{"formula": "Na2CO3", "sg": "C2/m", "case": "+2% biaxial strain in the (010) plane", "xc": "DFT-PBEsol", "effective mass of electrons [m_0]": 0.62}